DFT results

compound, symmetry, theory, mean relative phonon linewidth at 300 K (r2SCAN) [%], "largest eigenvalue of κ_lat (r2SCAN, phonon BTE, T = 300 K) [W/mK]", "mean free path above which phonons carry half of the heat at 300 K (Boltzmann transport, r²SCAN) [nm]", "κ_L (avg., isotopically pure, 300 K, r2SCAN-BTE) [W/mK]", "τ_4ph⁻¹/τ_tot⁻¹ for heat-carrying modes (r2SCAN-BTE, T = 300 K) [%]"
Ba2CePtO6, Fm-3m, r²SCAN, 1.9, 5.74, 9.2, 5.78, 17